amorphous In-Ga-Zn-O (In:Ga:Zn = 1:2:1), O atom (bonded to 2 In, 1 Ga and 1 Zn; 2.74 Å from the defect) at an O vacancy holding two H (charge 0; as two H on metals; the missing O was bonded to 3 In; nearest metals In at 2.1 Å, In at 2.1 Å, In at 2.1 Å, Ga at 3.2 Å and Zn at 3.7 Å); HSE06 on r2SCAN geometries (remark: such values missed their lab check; a learned potential made the glass); ¹⁷O quadrupole coupling C_Q (eQV_zz/h) -2.42 MHz
fcc Al, Hf_Al defect; r2SCAN meta-GGA (remark: the same calculation in PBEsol missed its lab check); diagonal component of the isotropic elastic dipole tensor, P11 = P22 = P33 (positive for lattice expansion) 4.2 eV
TiTaN2 in I41/amd, Ni_i defect, ordered phase of the alloy; r2SCAN meta-GGA; net Bader charge of nickel 0.27 e; μ(Ni) 0.0 μ_B; trace of the relaxation volume tensor 16.5 Å3; shortest nickel-nitrogen distance 1.88 Å; shortest nickel-titanium distance 2.16 Å; shortest nickel-tantalum distance 2.35 Å
Pd at an Ta site in a-Ta50Si20N30, averaged over sites; r2SCAN meta-GGA (remark: not checked against measurements; a learned potential made the glass; sites were chosen for an easy hop of the host's atom); attractive interaction energy with a neighbouring Ta vacancy (negative if repulsive) 0.16 eV; migration energy for exchange with a neighbouring Ta vacancy 0.56 eV; activation energy offset from tantalum self-diffusion by vacancy hopping (migration energy difference minus vacancy binding energy) -1.37 eV
gas-phase ion-pair formation e⁻ + NiCl2(NMe3) → NiCl(NMe3)⁺ + Cl⁻ + e⁻; PBE0-D3(BJ)//ωB97X-D3(BJ) (remark: not checked against measurements); reaction threshold energy from thermochemistry at 0 K 7.23 eV
bare Cu(111) surface, reaction [C4H9S]* + Zr(NMe2)4 → NMe2* + [C4H9S]Zr(NMe2)3* (Zr(NMe2)4 = tetrakis(dimethylamido)zirconium) at a full inhibitor layer of butanethiol (bound by BuSH → C4H9S* + ½ H2; 6.1 per nm²), supercell area of 1.48 nm²; r2SCAN+rVV10 (remark: not checked against measurements; a higher saddle may lie on the way; a surface atom is drawn up, over an unknown barrier; an inhibitor lifts off the surface, over an unknown barrier; from a constrained structure, not a true saddle); ETS − E(separated reactants) 2.65 eV; surface reaction barrier starting from the adsorbed state 3.11 eV
c-Si, In_Si–Ge_Si complex, charge -1, atom: Si with 3 Si at 2.33 Å and 1 In at 2.51 Å, 2.5 Å from the defect; HSE06 ΔSCF on r2SCAN geometries (remark: such values missed their lab check; one k-point can split like atoms by about 0.3 eV; the frozen core may make Si's shifts 10 to 20% too large); ΔEB(Si 2p) relative to the perfect crystal -0.85 eV
In-alloyed layered hexagonal AlN (buckling fixed at zero) with an overall In cation fraction of 25% and doped and undoped layers alternating along the c axis, Al36In12N48 supercell, cell shape and volume relaxed to zero stress; r2SCAN meta-GGA (remark: not checked against measurements); a lattice parameter 3.409 Å; c lattice parameter 4.423 Å
clean C54-TiSi2(001), surface Ti atom (bonded to 8 Si, and to Cl of the adsorbate; 0.1 Å above the adsorbate-free surface's top heavy atom) beside intact adsorbed MoO2Cl2, θ = 0.64 nm⁻²; r2SCAN ΔSCF on r2SCAN+rVV10 geometries (remark: its lab check passed, but had no case like this; the thin slab distorts; the surface is metastable, as it has a lower form; partly dissociated, with a bond stretched by over 18%; its calibration, in a metal, may not carry over; at best metastable, as a reacted form is lower); BE(Ti 2p3/2) relative to the Fermi edge with single-line experimental calibration 454.10 eV
the gas-phase dissociative ionization e⁻ + PhNO2 → Ph⁺ + NO2 + 2 e⁻, parent molecule: nitrobenzene; CCSD(T)//ωB97X-D3(BJ); reaction threshold energy from thermochemistry at 0 K 11.38 eV
Fe in Im-3m, N_i diffusion, ferromagnetic phase, highest saddle-point configuration of the 3D diffusion pathway, 4 Fe in the first shell of N; RPBE (remark: rough, from a coarse k-mesh); trace of the relaxation volume tensor 11.3 Å3
amorphous Ga-Zn oxide (Ga:Zn = 1:1), Zn atom (bonded to 4 O; 3.29 Å from the defect) at an O vacancy (charge 0; the missing O was bonded to 2 Ga and 1 Zn; nearest metals Ga at 1.4 Å, Zn at 1.8 Å, Ga at 2.1 Å, Ga at 3.3 Å and Zn at 3.3 Å); LAK on r2SCAN geometries (remark: such values missed their lab check; a learned potential made the glass); ⁶⁷Zn quadrupole coupling constant (C_Q) 31.7 MHz
HfZrO4 in Pc, Si on Hf's site next to interstitial H, polar orthorhombic phase, Hf and Zr in alternate (001) planes, charge +1, C1 symmetry, local vibrational mode: the highest of 2, mainly a stretch of O-H; RPBE at r2SCAN's lattice (remark: the structure may be metastable in r2SCAN); harmonic frequency ω 3330 cm-1
gas-phase reaction BEt3 → BEt2 + Et; ωB97M(2)//PBE0-D3(BJ) (remark: not checked against measurements); bond dissociation enthalpy at 298 K 422.0 kJ/mol
amorphous In-Ga-Zn-O (In:Ga:Zn = 5:1:6), O atom (bonded to 2 In and 2 Zn; 3.50 Å from the defect) at an O vacancy (charge +2; the missing O was bonded to 2 In and 2 Zn; nearest metals Zn at 2.3 Å, In at 2.4 Å, Zn at 2.5 Å, In at 2.6 Å and Zn at 3.0 Å); r2SCAN meta-GGA (remark: such values missed their lab check; a learned potential made the glass; the sign means little, as η is near 1); ¹⁷O quadrupole coupling C_Q (eQV_zz/h) -2.82 MHz; asymmetry parameter η of the electric field gradient tensor 0.92
β-Si3N4(0001) with surface densities of 6.0 nm⁻² for NH2 and 6.0 nm⁻² for NH, band of the symmetric Si-H stretch of SiH2 bonded to I and N (one mode per cell) at the reacting site after the step N-H* + SiH2I2 → N-SiH2I* + HI, simulation cell of 1.5 nm²; rev-vdW-DF2 (remark: such values missed their lab check in r2SCAN+rVV10; the product may have lower forms); harmonic frequency ω 2152 cm-1
VSi2 in P6222, N_i defect; PBEsol + defect scattering theory (remark: not checked against measurements; only the initial slope, as a whole at.% may add far less); Δρ0,avg/c in the dilute limit 48.9 μΩ cm per at.%
α-phase Al2O3(0001) surface after hydroxylation, with an areal density of bridging OH of 15.3 nm⁻², reaction O-H* + SiH3(NiPr2) → O-SiH3* + HNiPr2 (first ligand exchange), surface supercell of 1.37 nm²; r2SCAN+rVV10 (remark: not checked against measurements); binding energy before reaction (negative if bound) -0.66 eV; net reaction energy including product desorption, from separated reactants to separated products -0.66 eV; reaction energy at the most stable site found, from separated reactants to separated products -0.86 eV; reaction energy from separated reactants to adsorbed products, before desorption -1.22 eV; energy needed to release the adsorbed product into the gas phase 0.56 eV
Co(0001) clean surface, reaction Cl* + SiMe3* → SiMe3Cl (ligand's removal by a reducing agent's fragment; following SiMe3Cl → SiMe3* + Cl*; the grafted Si is bonded to three Co of the surface), surface supercell of 0.84 nm²; r2SCAN+rVV10 (remark: not checked against measurements); energy change of reaction, final state = separated products 1.67 eV; surface reaction energy excluding product desorption 1.03 eV; energy needed to release the adsorbed product into the gas phase 0.64 eV
splitting of surface-bound IrO into adsorbed iridium and oxygen atoms on Ir(211); harmonic transition-state theory on r2SCAN+rVV10//rev-vdW-DF2 (remark: the same calculation in rev-vdW-DF2 missed its lab check on barriers; the barrier may be too low, as DFT didn't follow the whole path); log10(k1/s⁻¹), forward step, T = 200 °C 0.2; log10(k1/s⁻¹), forward step, T = 300 °C 2.3; log10(k1/s⁻¹), forward step, T = 400 °C 3.8; log10 of the backward rate constant in site⁻¹ s⁻¹ at 300 °C and unit coverages 3.3
CoSi2 in Fm-3m, cubic fluorite phase, isotropic in-plane tensile strain in (110), stress-free along the normal; r2SCAN meta-GGA; average in-plane true stress at 0.8% biaxial strain 2.51 GPa; average in-plane true stress at 2% biaxial strain 5.69 GPa; average in-plane true stress at 4% biaxial strain 9.38 GPa
zincblende AlAs, Cu_i defect, q = +1, n_def = 1 × 10²⁰ cm⁻³, no scattering by free carriers; HSE06 (partly with r2SCAN force constants) + T-matrix and Boltzmann transport (remark: the same calculation in r2SCAN missed its lab check on dopants that give free carriers; the defect's scattering is probably a little low); relative decrease in lattice thermal conductivity κL at 300 K 66 %; additional thermal resistivity at 300 K 19 m K/kW
adsorbed SiF2(CH3)2 on Mo(110); rev-vdW-DF2 (remark: this method missed its lab check on binding energies); free energy of adsorption with harmonic vibrational contributions at 200 °C and 10 Pa 0.72 eV; free energy of adsorption with harmonic vibrational contributions at 300 °C and 10 Pa 0.95 eV; free energy of adsorption with harmonic vibrational contributions at 400 °C and 10 Pa 1.18 eV
gas-phase reaction Hf(OtBu)4 → Hf(OH)(OtBu)3 + Me2C=CH2; PBE0-D3(BJ); magnitude of the imaginary vibrational frequency at the first-order saddle point 1486 cm-1; breaking C-H bond length in the transition state 1.245 Å; breaking O-C bond length in the transition state 2.177 Å; transition-state O-H bond length (bond being formed) 1.433 Å
m-HfO2, Si_Hf–C_O complex, charge +1, spin 1/2, on the O site with 4 Hf at a mean 2.20 Å, about C1 symmetry, nucleus: Hf with 7 O at 2.02 to 2.30 Å, 3.19 Å from the atom with the most spin; r2SCAN on HSE06 geometries (remark: this charge is never the stable one; the isotropic part lacks core polarization); ¹⁷⁷Hf isotropic hyperfine parameter a_iso 15.6 MHz; ¹⁷⁷Hf anisotropic hyperfine parameter b (A∥ = a + 2b) 1.06 MHz
gas-phase reaction Li(OAc) → Li + OAc; PBE0-D3(BJ) (remark: not checked against measurements); bond dissociation enthalpy at 298 K 477.4 kJ/mol; ΔS(298 K, 1 bar) for the reaction 124 J/(mol K)
cyclo[CH(O)CH2CH2CHCHCH2CH2CH]* on Rh(111); RPBE//rev-vdW-DF2 (remark: the same calculation in rev-vdW-DF2 missed its lab check); formation energy referenced to gas-phase H2O, CH4 and H2 10.50 eV
amorphous SiO2 with 4.1×10¹⁴ OH/cm², reaction [C7H18NO2Si]* + Ru(tmm)(CO)3 → [C7H18NO2Si]Ru(tmm)(CO)2* + CO (Ru(tmm)(CO)3 = tricarbonyl(trimethylenemethane)ruthenium) at a full inhibitor layer of (3-aminopropyl)triethoxysilane (bound by APTES + H* → SiC7H18NO2* + C2H6O; 1.4 per nm²), cell footprint 1.45 nm², gas pressure set to 10 Pa; transition-state theory on HSE06-D3(BJ)//r2SCAN+rVV10 (remark: not checked against measurements; an unconfirmed saddle; one patch of a glass that a learned potential made; other bonds change too; the slab has a lower form; with estimated vibrations); log10(net TOF / s⁻¹) at 150 °C, without competing reactions -15.1; log10(net TOF / s⁻¹) at 250 °C, without competing reactions -12.5; log10(net TOF / s⁻¹) at 350 °C, without competing reactions -10.8
initially bare TiN(100), then modified (added F: 11.2 per nm²), recoil ejection of F from the surface, kick along the outward normal to the F atom, which has 1 F-Ti bond to the surface and is outermost, 0.71 nm² cell at 0 K, one trajectory after a recoil of 6.43 eV; r2SCAN molecular dynamics; surface-normal KE of F (t = 7.01 fs) 4.71 eV; surface-normal KE of F (t = 15.71 fs) 2.79 eV; surface-normal KE of F (t = 25.03 fs) 1.71 eV; surface-normal KE of F (t = 39.22 fs) 1.13 eV; surface-normal KE of F (t = 55.82 fs) 0.89 eV
the transition state in the aqueous cleavage of the Si-F bond of Si(SiH3)3-F (a cluster model of silicon after a halogen's etch) by water (helped by H3PO4), 3 further explicit waters, etchant at 1 mol/L, direct path with no adduct; at this point: Si-O forms, Si-F breaks and 4 H transfers; B3LYP-D4/C-PCM; Si(central)–F(leaving) bond length 2.137 Å; absolute value of the imaginary frequency 580 cm-1; Si-O distance (forming bond) 1.847 Å; bond angle between the attacking and departing groups 176 deg
bare β-Ga2O3 (010) surface, surface O atom (bonded to 2 Ga; level with the surface's top heavy atom; one of 8 alike); r2SCAN on r2SCAN+rVV10 geometries (remark: the surface is metastable, as it has a lower form); ground-state Bader charge of O -1.20 e; Bader charge of O with the core hole (hole charge included) -0.72 e; max–min spread in initial-state O 1s chemical shifts among like atoms 0.06 eV
GeF(NH2) + F⁻ channel of DEA to gaseous GeF2(NH2); r2SCAN-D4//ωB97X-D3(BJ) (remark: not checked against measurements); reaction threshold energy from thermochemistry at 0 K 0.03 eV